Li6NCl3(11-20) surface (No. 164) (7.2 Å slab) was studied in LDA, where its electron affinity equals 2.16 eV. Within r2SCAN+rVV10, MnCa5P4(010) surface (No. 8) (6.1 Å slab) (remark: not the ground state) is found to have a largest spin moment on one atom of 4.043 μB. Rh2YB2C(100) surface (No. 139) (3.7 Å slab) was studied in PBEsol, where its work function equals 4.26 eV. modified spinel Zn2SiO4 was studied in HSEsol, where its computed widest gap near the Fermi level equals 4.134 eV and its computed gap between filled and empty levels equals 4.134 eV. Experimentally, Zn2SiO4 (willemite, R-3) has a band gap of 5.4 eV. SnGeSeTe(11-20) surface (No. 160) (6.3 Å slab) was studied in r²SCAN, where its electron affinity equals 4.19 eV. Within PBEsol+DMFT, CoFeTi2Sb2 (No. 122) is found to have a largest lasting moment of a d shell in the paramagnet of 0.967 μB and a largest instantaneous moment of a d shell of 1.865 μB. Within HISS, the (10-10) surface of NiAs-type CoS (P63/mmc) (14.3 Å film) is found to have a work function of 5.27 eV. In the lab, CoS (P63/mmc) shows a work function of 4.21 eV (powder, UPS). ordered KI0.5Cl0.5 (No. 123) was studied in LDA, where its computed band gap equals 3.95 eV. Within SevenNet-0 (machine-learned potential), Co3Rh2(10-11) surface (No. 166) (8.9 Å slab) is found to have a surface energy of 2.03 J/m2. Within HSE06, the (100) surface of Rb2KOCl (Cmcm) (8.2 Å film) is found to have an electron affinity of 1.14 eV. Within AK13, In2Al3AgSe8 (No. 81) is found to have a hole mass (harmonic mean over directions) of 1.297 m_e. A neutral vacant Ni site in Al8Ni4Ca (No. 12) (26-atom cell, chemical potentials of the pure elements) was studied in MACE-MPA-0 (machine-learned potential), where its defect formation energy equals 2.04 eV. Se substituting for P in NiAs-type AlP (P63/mmc) (1 in 18) was studied in r²SCAN, where its lattice constant a equals 3.593 Å, its lattice constant c equals 5.759 Å, its mean distance from the doped site to its 6 nearest neighbours equals 2.653 Å and its change in volume per atom equals 1.030 %. Within r²SCAN, the (11-20) surface of Mg2Cd3S5 (R-3m) (3.8 Å film) is found to have a surface energy of 0.61 J/m2. A neutral Au vacancy in AuCu7 (Fm-3m) (32-atom cell, Cu-rich) was studied in SOGGA, where its defect formation energy equals 1.61 eV. CoZr3Ge2 (No. 62) was studied in OFR2 (remark: doubtful: it includes the strain energy of another functional's geometry), where its energy of formation equals -0.75 eV/atom.